{"formula": "gas-phase dissociative ionization e⁻ + TeMe(OtBu) → TeMe + OtBu⁺ (rearranged) + 2 e⁻", "xc": "PBE0-D3(BJ)//ωB97X-D3(BJ)", "remark": "not checked against measurements", "thermochemical threshold E_th(0 K) [eV]": 7.99}
{"formula": "α-Al2O3", "sg": "R-3c", "case": "Bi on Al's site, charge +1, spin 1/2, about C3 symmetry, nucleus: O with 4 Al at 1.83 to 2.00 Å, 4.2 Å from the atom with the most spin, mean of 3 alike", "xc": "DD-PBE0 on HSE06 geometries", "isotropic ¹⁷O HFCC [MHz]": -5.53, "¹⁷O anisotropic HFCC A_aniso (A∥ = A_iso + 2A_aniso) [MHz]": -1.87, "net spin within the atom's Voronoi cell [electrons]": 0.010}
{"formula": "divanadium nitride (V2N)", "sg": "P-31m", "case": "carbon interstitial, another low-energy site, C takes the site of one N and kicks it out, C with 6 V neighbors and 0.02 Å from the nearest ideal N site, host N off-lattice", "xc": "DFT (r2SCAN)", "shortest C-V interatomic distance [Å]": 1.99}
{"formula": "carbon substituting for silicon with added hydrogen close to the interface of SiO2 with the (0001) and (000-1) faces of 4H-SiC", "case": "interface 2 (SiO2 on the carbon face, (000-1), of 4H-SiC), 3.8 Å into the 4H-SiC", "xc": "DFT (r2SCAN)", "remark": "one site in one model; the passivant doesn't stay bonded at the defect; not checked against measurements", "binding energy (bound if positive) versus interstitial H at a depth of 7.0 Å in 4H-SiC, Fermi energy at the VBM of 4H-SiC [eV]": 1.72, "binding energy (bound if positive) versus interstitial H at a depth of 7.0 Å in 4H-SiC, Fermi energy at mid-gap of 4H-SiC [eV]": 1.98}
{"formula": "Ga2O3 with an amorphous structure", "case": "O atom (bonded to 3 Ga; 4.00 Å from the defect) (the higher in coupling of 2 such) at interstitial H (charge -1; as a hydroxyl; nearest metals Ga at 2.4 Å, Ga at 2.6 Å, Ga at 3.0 Å, Ga at 3.4 Å and Ga at 3.4 Å)", "xc": "HSE06 on r²SCAN geometries", "remark": "such values missed their lab check; a learned potential made the glass; metals trap two of the electrons; includes a lasting rearrangement of the glass", "NQCC C_Q for ¹⁷O [MHz]": 6.36}
{"formula": "hydroxylated (-111) face of monoclinic-phase HfO2 bearing 2.3 terminal and 2.3 bridging OH groups per square nanometer", "case": "C atom (bonded to 3 H and N; one of 2 alike) of intact adsorbed SiH3(NMe2), surface concentration Γ = 0.76 nm⁻²", "xc": "r²SCAN+rVV10", "shortest C–H bond length [Å]": 1.09, "longest C–H bond [Å]": 1.10, "length of the C–N bond [Å]": 1.48, "vertical distance above the highest heavy atom of the adsorbate-free surface [Å]": 1.2}
{"formula": "hafnium zirconate (HfZrO4)", "sg": "Pc", "case": "tungsten–vacancy defect pair (W(Hf)–V(Zr)), polar orthorhombic phase, Hf and Zr in alternate (001) planes, charge -1, spin 1/2, about C1 symmetry, nucleus: Hf with 7 O at 2.01 to 2.29 Å, 4.18 Å from the atom with the most spin", "xc": "hybrid DFT (HSE06)", "remark": "this charge is never the stable one; the isotropic part lacks core polarization", "Hf-177 isotropic HFCC [MHz]": 17.6, "¹⁷⁷Hf dipolar HFC A_dip (A∥ = A_iso + 2A_dip) [MHz]": 2.80}
{"formula": "amorphous In-Ga mixed oxide with a molar In-to-Ga ratio of 1:5", "case": "Ga atom (bonded to 4 O; 3.60 Å from the defect) at an O vacancy (charge +2; the missing O was bonded to 1 In and 2 Ga; nearest metals Ga at 2.1 Å, Ga at 2.4 Å, In at 2.5 Å, Ga at 3.6 Å and Ga at 3.6 Å)", "xc": "HSE06 on r²SCAN geometries", "remark": "such values missed their lab check; a learned potential made the glass; includes a lasting rearrangement of the glass", "⁷¹Ga C_Q [MHz]": -21.7}
{"formula": "amorphous InGaZnO4 (cooled at 3 K/ps)", "case": "O atom (neighbours Ga at 1.85 Å (which has 4 O), Zn at 1.90 Å (3 O), In at 2.15 Å (5 O); 2.75 Å from the defect) at an O vacancy holding one H (charge +1; as H on metal; the missing O was bonded to 1 In, 1 Ga and 1 Zn; nearest metals Ga at 1.9 Å, Zn at 1.9 Å, In at 2.2 Å, Ga at 3.5 Å and Ga at 3.5 Å)", "xc": "r²SCAN ΔSCF", "remark": "not checked against measurements; a learned potential made the glass; without the cell's charged background, about 0.2 eV higher per unit of positive charge", "O 1s core-level binding energy shift relative to the O average in the defect-free film [eV]": 0.36}
{"formula": "AlI3* + CuI* -> AlI4* + Cu* on Al/Cu-terminated θ CuAl2 (101)", "xc": "r²SCAN+rVV10//rev-vdW-DF2", "remark": "the same calculation in rev-vdW-DF2 missed its lab check; further bonds break past the saddle; the top lies below the separated reactants or products", "activation energy E_a (reference: reactants adsorbed separately) [eV]": 0.53}
{"formula": "mono-H-terminated Ge(111), one H per top-layer Ge", "case": "etch step (*Ge)GeH2Cl + H(g) → *Ge• + GeH3Cl(g) (H• breaking the last Ge-Ge back bond), in-plane supercell area: 1.25 nm2", "xc": "HSE06-D3(BJ)//r²SCAN+rVV10 with a ωB97M-V cluster correction", "remark": "not checked against measurements", "reactant adsorption energy before reaction (negative means binding) [eV]": 0.04, "reaction energy from the separated reactants to the separated products [eV]": -0.86, "final-state energy before desorption, relative to the separated reactants [eV]": -1.22, "desorption energy (E_des) of the gas-phase product [eV]": 0.36}
{"formula": "aqueous H2O2 oxidation, with NH3 participating, of the Ge–Si bond in a cluster mimicking SiGe (GeH(SiH3)2-SiH3)", "case": "nonconcerted oxidation, 3 additional explicit H₂O, 1 M preformed etchant complex", "xc": "ωB97M-V/SMD//B3LYP-D4", "remark": "this method missed its lab check; the change with temperature is unreliable; ωB97M-V's barriers for Ge and SiGe are far above those from measured etch rates", "effective activation Gibbs energy at 80 °C (maximum rise above the lowest preceding minimum, reactants included) [kJ mol⁻¹]": 88.2, "base-10 logarithm of the per-bond Eyring rate in s⁻¹ at 80 °C and a pre-associated etchant concentration of 1 mol L⁻¹": -0.2}
{"formula": "OH adsorbed on Si-terminated CoSi2(111) precovered with 9.9 N per nm²", "case": "periodic surface cell of 1.12 square nanometres", "xc": "optB88-vdW//rev-vdW-DF2", "remark": "the same calculation in rev-vdW-DF2 missed its lab check on clean surfaces; the surface itself rearranges; the layer rearranges into a higher form than its reference, and a lower one may exist; may include a further rebuilding of the surface", "energy of formation from H2O(g) and H2(g) [eV]": -2.39, "shift in adsorption energy vs. the clean surface (positive if weaker) [eV]": -1.63}
{"formula": "3C-carborundum", "sg": "F-43m", "case": "nitrogen–vacancy defect pair (N(C)–V(C)), 3C, q = 0, Cs symmetry", "xc": "RPBE at r²SCAN's lattice", "mean separation of the defect's nitrogen atom from 3 neighbouring silicon atoms [Å]": 1.811}
{"formula": "F-bearing amorphous SiO2, rearranged", "case": "one impact of a neutral 35 eV Ar atom, incident along the normal, aimed at a point 0.1 Å from the highest atom, which is F, on a line that passes 0.10 Å from F 0.8 Å above the top and 1.02 Å from Si 0.4 Å below the top, slab at 0 K, depths below the host's highest atom, negative above it", "xc": "r²SCAN molecular dynamics", "remark": "one trajectory, not a mean; a learned potential made the glass", "shortest projectile–atom distance in the 55.7 fs snapshot [Å]": 3.07, "shortest projectile–atom distance in the 81.7 fs snapshot [Å]": 3.05, "shortest projectile–atom distance in the 230.4 fs snapshot [Å]": 2.88, "shortest projectile–atom distance in the 402.4 fs snapshot [Å]": 2.77, "shortest projectile–atom distance in the 588.4 fs snapshot [Å]": 3.25, "shortest projectile–atom distance in the 831.4 fs snapshot [Å]": 3.36}
{"formula": "interstitial H in amorphous Ga-Sn-O with an Ga/Sn atomic ratio of 1/1", "xc": "DFT (r2SCAN)", "remark": "a learned potential made the glass; not checked against measurements; some of its traps are shallow in r2SCAN, and may ionise in a larger cell", "standard deviation among sites of the energy of the hydroxyl form with two neighbouring trapped electrons minus that of the hydride form in the -1 charge state [eV]": 0.46}
{"formula": "NbF5* dissociation to NbF4* + F* on the (10-12) face of Si-terminated NbSi2 carrying 6.5 CH3 per nm²", "case": "periodic surface cell of 1.53 square nanometres", "xc": "optB88-vdW//rev-vdW-DF2", "remark": "the same calculation in rev-vdW-DF2 missed its lab check on clean surfaces' barriers; the surface itself rearranges; the layer rearranges into a higher form than its reference, and a lower one may exist; may include a further rebuilding of the surface; only an estimate, as no saddle converged; it binds differently on the clean surface", "TS energy shift, covered minus clean surface, gas-referenced [eV]": 1.13}
{"formula": "ditungsten nitride (W2N)", "sg": "I41/amd", "case": "isolated [100] nanowire with a diameter of 0.8 nm, made, wire stoichiometry W12N6, 18 atoms in the 1D unit cell", "xc": "DFT (r2SCAN)", "remark": "partly reconstructed from the ideal cut", "mean bond-length relaxation (d_relaxed − d_ideal)/d_ideal from the ideal cut [%]": 4.3, "max. NW cross-sectional width (nucleus to nucleus) [Å]": 7.9}
{"formula": "amorphous HfO2 on amorphous InGaZnO4", "case": "O vacancy (charge +2; 3.3 Å into the amorphous HfO2 from the interface; nearest its centre are O at 2.2 Å, O at 2.3 Å and O at 2.4 Å) in a stack", "xc": "PBEsol on HSE06 geometries", "remark": "atoms' shifts narrowly missed their lab check; one small model of the interface", "defect-induced initial-state ΔE_B(O 1s) for one atom at a distance of 3.4 Å from the defect center [eV]": 0.29, "defect-induced initial-state ΔE_B(Hf 4f) for one atom at a distance of 3.6 Å from the defect center [eV]": 0.23, "defect-induced initial-state ΔE_B(Hf 4f) for one atom at a distance of 3.7 Å from the defect center [eV]": 0.25}
{"formula": "monoclinic (P21/c) Hf0.5Zr0.5O2 with Al on 3.12% of the cation sites, Gd on 3.12% of the cation sites and compensating vacancies on 1.56% of the O sites", "case": "stress-free, one quasi-random Hf15Zr15AlGdO63 cell", "xc": "DFT (r2SCAN)", "tr(ε^S)/3 (static, relative)": 18.9, "smallest principal static relative permittivity, strain-clamped": 16.1, "ε_2^S (static, ε_1^S ≤ ε_2^S ≤ ε_3^S, principal values)": 19.9, "maximum principal static dielectric constant, strain-clamped": 20.7}
{"formula": "CH2NH2* → CH2NH* + H* step on a η2-CuAl(001) slab with Al/Cu termination, Miller indices referred to axes b < c < a", "xc": "rev-vdW-DF2", "remark": "this method missed its lab check", "E_a from the adsorbed reactant [eV]": 1.16}
{"formula": "OH/NH-terminated β-Si3N4(0001) with 6.0 OH nm⁻² and 6.0 NH nm⁻²", "case": "C atom (in C12H33N4Zr; bonded to 3 H and N; C-N 1.44 Å; one of 3 alike) of reacted Zr(NEtMe)4 (turned into C12H33N4Zr (with H from the slab, on O)), surface concentration Γ = 0.67 nm⁻²", "xc": "r²SCAN ΔSCF on r²SCAN+rVV10 geometries", "remark": "not checked against measurements; the surface is metastable, as it has a lower form; other products may be lower", "C 1s core-level binding-energy shift relative to C bonded to 3 H and N in gaseous Zr(NEtMe)4, averaged over 4 such atoms [eV]": -0.06, "initial-state part of the C 1s shift (relative to C bonded to 3 H and N in gaseous Zr(NEtMe)4, a mean over 4 such atoms) [eV]": 1.00, "final-state (screening) part of the C 1s shift (relative to C bonded to 3 H and N in gaseous Zr(NEtMe)4, a mean over 4 such atoms) [eV]": -1.06}
{"formula": "Si(100)-(2×1), with one H on each dimer atom", "case": "N atom (in C9H17N2Zr; bonded to 2 C and Zr; one of 2 alike) of the adsorbed product of the step Si-H* + ZrCp(NMe2)3 → Si-Zr(C5H5)(NMe2)2* + HNMe2, coverage 0.85 per nm²", "xc": "r²SCAN on r²SCAN+rVV10 geometries", "remark": "the product may have lower forms", "ground-state q_Bader(N) [e]": -1.28, "Bader atomic charge q(N) in the core-hole final state, hole charge counted [e]": -1.20, "ΔN_Bader of the adsorbate (core-hole state minus ground state, overestimates charge transfer)": 0.20, "initial-state N 1s CLS range over like atoms (max − min) [eV]": 0.27}
{"formula": "amorphous In-Ga-Zn oxide (In:Ga:Zn = 4:1:1)", "case": "H atom (neighbours In at 1.93 Å (which has 5 O), In at 2.08 Å (5 O); nearest O at 2.81 and 2.84 Å) at an O vacancy holding one H (charge +1; as H on metal; the missing O was bonded to 4 In; nearest metals In at 2.1 Å, In at 2.2 Å, In at 2.3 Å, In at 2.8 Å and In at 3.8 Å)", "xc": "LAK on r²SCAN geometries", "remark": "such values missed their lab check, which had only other elements; a learned potential made the glass", "²H quadrupole coupling constant C_Q [MHz]": 0.051, "EFG asymmetry parameter η": 0.12}
{"formula": "Rh_Hf substitutional defect in amorphous Hf41Si11N48", "case": "avg. over sites", "xc": "DFT (r2SCAN)", "remark": "not checked against measurements; a learned potential made the glass; some hops don't start from their lowest state; only 1 site gave a value; sites were chosen for an easy hop of the host's atom", "binding energy to a neighboring Hf vacancy (positive = attractive) [eV]": -0.39, "excess activation energy of vacancy-mediated hopping over Hf's own (hop barrier difference less vacancy binding) [eV]": -0.61}
{"formula": "2H-molybdenum(IV) sulfide", "sg": "P63/mmc", "case": "fluorine–selenium defect pair (F(S)–Se(S)), 2H polytype, at the measured lattice, charge +1, atom: Se with 3 Mo at 2.51 to 2.53 Å, 6 S at 3.15 to 3.24 Å and 1 F at 3.18 Å, part of the defect", "xc": "HSE06 ΔSCF on r²SCAN geometries", "remark": "such values missed their lab check, which had only other elements", "Se 3d core-level binding energy shift relative to substitutional Se on the S site in charge state 0 [eV]": 0.42}
{"formula": "rupture of the silicon–oxygen bond of the low-k organosilicate model compound Si(CH3)2(OH)-OSi(OH)3 by the combined action of HF and H3O⁺ in an aqueous medium", "case": "3 additional explicit water molecules, 1 M preassociated etchant, direct pathway without adduct formation", "xc": "ωB97M-V/SMD//B3LYP-D4", "remark": "this method missed its lab check; the change with temperature is unreliable", "base-10 logarithm of the per-bond Eyring rate in s⁻¹ at 80 °C and a pre-associated etchant concentration of 1 mol L⁻¹": 0.8}
{"formula": "amorphous In-Ga-Zn oxide (In:Ga:Zn = 1:4:1)", "case": "O atom (bonded to 2 Ga and 1 Zn; 3.78 Å from the defect) at an O vacancy holding two H (charge +2; as one H on metal and a hydroxyl; the missing O was bonded to 1 In, 1 Ga and 1 Zn; nearest metals Ga at 2.0 Å, In at 2.2 Å, Zn at 2.2 Å, Ga at 3.2 Å and Ga at 3.8 Å)", "xc": "HSE06 on r²SCAN geometries", "remark": "such values missed their lab check; a learned potential made the glass; the sign means little, as η is near 1", "NQCC C_Q for ¹⁷O [MHz]": 5.55}
{"formula": "the reaction Rh(cyclo[CCHCHCHCH])* → Rh* + cyclo[CCHCHCHCH]* on Rh(100)", "xc": "optB88-vdW//rev-vdW-DF2", "remark": "the same calculation in rev-vdW-DF2 missed its lab check; an adsorbate's ring lies on the surface, and has nearly left its metal; the saddle has no imaginary mode on a rigid slab", "E_a from the adsorbed reactant [eV]": 0.50}
{"formula": "w-aluminium nitride", "case": "boron–scandium defect pair (B(Al)–Sc(Al)), charge +1, spin 1/2, about Cs symmetry, nucleus: N with 3 Al at 1.89 to 1.93 Å, with the most spin", "xc": "PBEsol on HSE06 geometries", "isotropic ¹⁴N hfcc [MHz]": 18.1, "¹⁴N anisotropic hyperfine constant b (A∥ = a + 2b) [MHz]": 30.9, "¹⁴N NQCC [MHz]": 4.80, "net spin within the atom's Voronoi cell [electrons]": 0.685}
{"formula": "a-In–Ga–Zn–O with cation ratio In:Ga:Zn = 2:1:3", "case": "O atom (bonded to 1 In and 4 Zn; 3.72 Å from the defect) at an O vacancy (charge +2; the missing O was bonded to 2 In and 2 Zn; nearest metals Zn at 1.8 Å, In at 2.6 Å, Zn at 2.6 Å, In at 2.7 Å and In at 3.4 Å)", "xc": "LAK on r²SCAN geometries", "remark": "such values missed their lab check; a learned potential made the glass; includes a lasting rearrangement of the glass", "NQCC C_Q for ¹⁷O [MHz]": 0.55}
{"formula": "a-In–Ga–Zn–O with cation ratio In:Ga:Zn = 2:3:1", "case": "O atom (of a hydroxyl; neighbours Ga at 1.88 Å (which has 4 O), Ga at 1.95 Å (5 O); H at 1.011 Å; 1.01 Å from the defect) at interstitial H (charge +1; as a hydroxyl; nearest metals Ga at 2.3 Å, Ga at 2.5 Å, Ga at 2.5 Å, Ga at 2.9 Å and Zn at 3.0 Å)", "xc": "LAK ΔSCF on r²SCAN geometries", "remark": "a learned potential made the glass; includes a lasting rearrangement of the glass; without the cell's charged background, about 0.2 eV higher per unit of positive charge", "O 1s core-level binding energy shift relative to the O average in the defect-free film [eV]": 1.27}